First-principles data

crystal  space group  method  mean distance from Ce to its 2 nearest neighbours [Å]
orthorhombic La3CeCo2Ni2N2  Fmmm, No. 69  DFT-PBEsol  2.433